tetragonal Pt2FeMn (space group I-4m2) by GGA-PBEsol → magnetic moment per atom 0.1 Bohr magnetons per atom
trigonal SnSi5C6 (space group P3m1), biaxially strained by -1.5% in the (10-10) plane by PET-MAD-S 1.6 (machine-learned potential) → volume 11 Å^3/atom
Sn3S4Se2 (space group Cm) by LDA (VWN) (remark: doubtful: it includes the strain energy of another functional's geometry) → energy measured from that of the C2/m ordering with an unlike-pair fraction of 39% 1.478 meV atom⁻¹
ScPd4AuZn2 (space group R-3m) by SevenNet-l3i5 (machine-learned potential) → ΔH_f -0.6 eV atom⁻¹